DFT results

With r2SCAN, we obtain for the (131) surface of Ta5NbC6 (space group C2/m) a surface energy of 1.7 J/m².